Computed values

linear response in r2SCAN predicts that CaSiH (space group No. 166) has an electron-phonon coupling λ of 0.32.
GGA-PBEsol gives TaIn3Se2 (space group No. 187) (wavelength: 633, thickness: 10) a least plasma energy over polarisations of 1.19 eV, a reflectance at 633 nm of 68 %, a plasmonic quality −ε1/ε2 at 633 nm of 0.26, a lightness L* of 85, a redness a* of -2 and a yellowness b* of 9.
r²SCAN gives Pb2Cs2Si4O11 (space group No. 2) a density of 4.76 g/cm³ and a cohesive energy of 5.53 eV/atom.
GGA-PBEsol gives antiperovskite Ca3GeN a logarithmic mean energy of the phonons that couple of 15.4 meV, a London penetration depth without defects of 82 nm, a coherence length without defects of 717 nm and a product of λ and the phonons' mean square energy of 197 meV².
r2SCAN, with a core hole predicts that SrY3Pt2As4 (space group R3m) (element: As) has a mean As 3d5/2 binding energy with a core hole of 39.84 eV and a range of the As 3d5/2 binding energies over the sites of 1.85 eV.
r²SCAN gives SrRu2P2 (space group I4/mmm) an energy of formation of -1.0 eV/atom.
r2SCAN+rVV10 predicts that RhCuRb2Br6 (space group No. 87) has a lowest optical vibration of -40 cm⁻¹ and a highest vibration at Γ, with the longitudinal shift of 231 cm⁻¹.
r²SCAN gives BaI2O6 (space group No. 146) an electronic permittivity of 3.31, a lowest optical vibration at Γ of 55 cm⁻¹, a highest vibration at Γ, with the longitudinal shift of 820 cm⁻¹ and a mean frequency of the polar vibrations of 76 cm⁻¹.
r²SCAN gives AlGa3HgMg5 (space group No. 99) a share of sunlight that a flat surface absorbs of 16 %, a plasmonic quality −ε1/ε2 at 800 nm of 2.18, a reflectance at 800 nm of 87 % and a transmittance of daylight through a film 10 nm thick of 16 %.
r²SCAN gives GaNaSi (space group No. 129) a calculated band gap of 0.0 eV.
r²SCAN predicts that Ag3AsBr6 (space group No. 12) has an electronic permittivity of 6.61, a lowest optical vibration at Γ of 22 cm⁻¹, a highest vibration at Γ, with the longitudinal shift of 199 cm⁻¹ and a mean frequency of the polar vibrations of 24 cm⁻¹.
r2SCAN, of the electrons alone, at long wavelengths predicts that GeSi2O6 (space group No. 5) has a refractive index of 1.593 and a birefringence of 0.012.